Crystal	Space group	Theory	Direct absorption edge (α = 1 μm⁻¹) [eV]	Computed absorption onset relative to the band gap [eV]	Direct absorption edge (α = 10 μm⁻¹) [eV]	Optical absorption coefficient for vertical transitions at a wavelength of 589 nm [per μm]	Ideal solar conversion efficiency of a 0.5 micron thick PV cell without phonon-assisted absorption [%]
PuNa3O4	Cmmm, orthorhombic	r2SCAN shifted to the HSE06 gap	3.48	0.34	4.87	0.00	0.8
Cs2SbF5	Cmcm, orthorhombic	r2SCAN shifted to the HSE06 gap	6.23	0.07	6.35	0.00	0.0
URbO3Cl	P21/m, monoclinic	r2SCAN shifted to the HSE06 gap + SOC	3.39	0.02	3.82	0.00	1.5
KLiTiN2	C2/m	r2SCAN shifted to the HSE06 gap	3.36	0.37	3.59	0.00	1.7
Ca2Nb2O7	P21	r2SCAN shifted to the HSE06 gap	4.81	0.20	5.11	0.00	0.0
HBO2	P21/c, monoclinic	r2SCAN+rVV10 shifted to the HSE06 gap	8.94	0.41	9.31	0.00	0.0
Fe2B2O5	P1, triclinic	r2SCAN+U shifted to the HSE06 gap	3.71	0.47	5.96	0.00	0.9
Ag2Cu3F8	C2/m	r2SCAN shifted to the HSE06 gap	3.73	0.19	4.43	0.00	0.4
C10H4Cl5NO2S	P-1	r2SCAN+rVV10 shifted to the HSE06 gap	3.24	0.08	3.44	0.00	2.4
C10H9BrO3	P21, monoclinic	r2SCAN+rVV10 shifted to the HSE06 gap	4.55	0.11	4.84	0.00	0.0
CsK2MnP2O8	C2/m, monoclinic	r2SCAN+U shifted to the HSE06 gap	3.51	0.04	3.59	0.00	1.2
CePbTlBr6	P-31c, trigonal	r2SCAN+U shifted to the HSE06 gap	5.49	1.11	6.52	0.00	0.0
TiMnO3	Cmcm, orthorhombic	r2SCAN+U shifted to the HSE06 gap	4.11	0.97	4.70	0.00	0.2
KFe2Al3Si2O12H2	P1, triclinic	r2SCAN+U shifted to the HSE06 gap	3.96	0.16	6.77	0.00	0.0
AlAgS2	Pna21, orthorhombic	r2SCAN shifted to the HSE06 gap	3.44	0.12	4.59	0.00	1.6
VOF3	Cm, monoclinic	r2SCAN+rVV10 shifted to the HSE06 gap	5.02	0.17	5.49	0.00	0.0
C17H17N3	P-1, triclinic	r2SCAN+rVV10 shifted to the HSE06 gap	4.51	0.08	4.62	0.00	0.0
Rb2SrZn2O4	C2/m	r2SCAN shifted to the HSE06 gap	3.41	0.09	4.49	0.00	1.7
Ca2AgO6As	Cmc21, orthorhombic	r2SCAN shifted to the HSE06 gap	3.05	0.29	3.45	0.00	3.7
CaBi6O20As4	P-1, triclinic	r2SCAN shifted to the HSE06 gap	4.85	0.10	5.07	0.00	0.0
MoNbRbO6	P3, trigonal	r2SCAN shifted to the HSE06 gap	4.71	0.08	4.77	0.00	0.0
CrKCsO4	P21/m, monoclinic	r2SCAN shifted to the HSE06 gap	4.68	0.02	4.75	0.00	0.0
ReK2Rb3O6	C2/m, monoclinic	r2SCAN shifted to the HSE06 gap	4.04	0.29	4.33	0.00	0.0
C16H17BrClNO2	P-1, triclinic	r2SCAN+rVV10 shifted to the HSE06 gap	5.35	0.07	5.48	0.00	0.0